DFT results

DFT (r2SCAN) predicts that Be2Zn3CdSeS3Te2 (P1) (remark: doubtful) has a hole effective mass m_h* harmonically averaged over directions of 0.515 m0.
r2SCAN+D3(BJ) predicts that GeIBr2 (C2/m) has a hole effective mass m_h* harmonically averaged over directions of 2.176 m0.
WC predicts that HgZn3Te3S (Cm) has a hole effective mass m_h* harmonically averaged over directions of 0.207 m0 and a ΔE_mix vs. Cm HgZn3S4 and Cm HgZn3Te4 of 40.16 meV per atom.
DFT (r2SCAN) gives CuAlSiSe4 (I-4) (remark: doubtful) a hole effective mass m_h* harmonically averaged over directions of 0.877 m0.
mBEEF gives CdHgSSe (R3m) (remark: doubtful: the gap is so narrow that the bands may be inverted) a hole effective mass m_h* harmonically averaged over directions of 0.103 m0.
DFT-PBEsol gives Ba3BrCl5 (Amm2) (remark: doubtful) a hole effective mass m_h* harmonically averaged over directions of 1.165 m0.
GLLB-SC predicts that ordered Sn0.5Si0.5S2 (I-4) has a hole effective mass m_h* harmonically averaged over directions of 0.968 m0.
HSE06+D3(BJ) predicts that Al2S2Te (C2/m) has a hole effective mass m_h* harmonically averaged over directions of 0.348 m0, a Hill-averaged shear modulus G_H of 20.74 GPa, an isotropic Young's modulus in the Voigt–Reuss–Hill (VRH) scheme of 52.95 GPa, a maximum phonon frequency at Γ (simulation cell) of 495.8 cm^-1 and a ν (Hill average) of 0.277.
r2SCAN+rVV10 predicts that PbHgS2 (Pmc21) (remark: doubtful) has a hole effective mass m_h* harmonically averaged over directions of 0.701 m0.
AM05 gives AgTlGeCl6 (P312) a hole effective mass m_h* harmonically averaged over directions of 1.792 m0.
TASK gives CsNaMg2P2 (P4mm) a hole effective mass m_h* harmonically averaged over directions of 0.843 m0.
hybrid DFT (HSE06) predicts that Na2Li3InO4 (C2) (remark: doubtful) has a hole effective mass m_h* harmonically averaged over directions of 1.434 m0.
rVV10 predicts that In2SnF4 (I4/mmm) has a hole effective mass m_h* harmonically averaged over directions of 1.326 m0, a Hill-averaged shear modulus G_H of 14.75 GPa, an isotropic Young's modulus in the Voigt–Reuss–Hill (VRH) scheme of 37.82 GPa, an elastic constant C11 of 51.18 GPa and an elastic constant C12 of 32.88 GPa.
DFT (LDA) predicts that Ca2ZnTe2S (Immm) has a hole effective mass m_h* harmonically averaged over directions of 0.466 m0.
DFT-PBEsol predicts that Rb2LiAgThO4 (Cm) (remark: doubtful) has a hole effective mass m_h* harmonically averaged over directions of 2.868 m0.
r2SCAN+D4 predicts that Bi3SbSeTe5 (Cm) has a hole effective mass m_h* harmonically averaged over directions of 0.201 m0 and a ΔE_mix vs. C2/m Sb4SeTe5 and C2/m Bi4SeTe5 of 3.642 meV per atom.
rev-vdW-DF2+U predicts that K2CrOCl5 (Cm) (remark: doubtful) has a hole effective mass m_h* harmonically averaged over directions of 2.870 m0.
DFT-PBEsol gives K2TlCl3 (Immm) (remark: doubtful) a hole effective mass m_h* harmonically averaged over directions of 0.918 m0.
PBEsol+D3(BJ) gives NaLaOsH6 (F-43m) a hole effective mass m_h* harmonically averaged over directions of 2.225 m0, a Hill-averaged shear modulus G_H of 37.61 GPa, an isotropic Young's modulus in the Voigt–Reuss–Hill (VRH) scheme of 95.52 GPa, an elastic constant C11 of 120.2 GPa and an elastic constant C12 of 43.74 GPa.
DFT (r2SCAN) gives Ba2Ca2SiGeSe8 (Pm) a hole effective mass m_h* harmonically averaged over directions of 0.617 m0.
DFT-PBEsol gives Cs2Ca2Br5Cl (Amm2) (remark: doubtful) a hole effective mass m_h* harmonically averaged over directions of 1.292 m0.
DFT (r2SCAN) predicts that La2CF2 (P-3m1) (remark: doubtful) has a hole effective mass m_h* harmonically averaged over directions of 3.531 m0.
DFT-PBEsol predicts that CsAlTe2 (C2) (remark: doubtful) has a hole effective mass m_h* harmonically averaged over directions of 1.044 m0.
DFT (LDA) predicts that Ca2Mg2AsS2Cl (Imm2) has a hole effective mass m_h* harmonically averaged over directions of 0.538 m0.
DFT-PBEsol gives MgTiAuLi (F-43m) a hole effective mass m_h* harmonically averaged over directions of 1.622 m0, a Hill-averaged shear modulus G_H of 60.91 GPa, an isotropic Young's modulus in the Voigt–Reuss–Hill (VRH) scheme of 150.0 GPa, an elastic constant C11 of 139.6 GPa and an elastic constant C12 of 69.96 GPa.
LMBJ gives CaPtAs2O8 (C2/m) (remark: doubtful) a hole effective mass m_h* harmonically averaged over directions of 3.342 m0.
DFT (r2SCAN) gives BaSnN2 (I-42d) a hole effective mass m_h* harmonically averaged over directions of 1.354 m0.
mBEEF predicts that Na2LiSb (P63/mmc) has a hole effective mass m_h* harmonically averaged over directions of 0.524 m0.
DFT (r2SCAN) predicts that MgCd5S4Se2 (Cm) has a hole effective mass m_h* harmonically averaged over directions of 0.445 m0 and a maximum phonon frequency at Γ (simulation cell) of 324.1 cm^-1.
DFT (r2SCAN) gives Ga3AlP2Sb2 (Cmm2) a hole effective mass m_h* harmonically averaged over directions of 0.167 m0, a Hill-averaged shear modulus G_H of 42.57 GPa, an isotropic Young's modulus in the Voigt–Reuss–Hill (VRH) scheme of 105.4 GPa, a ν (Hill average) of 0.238 and a hardness (Vickers, empirical estimate) of 6.428 GPa.
DFT (r2SCAN) predicts that ZnWN2 (P63/mmc) has a hole effective mass m_h* harmonically averaged over directions of 0.644 m0.
DFT (r2SCAN) gives AuCuSb2Se4 (I-4) a hole effective mass m_h* harmonically averaged over directions of 0.598 m0.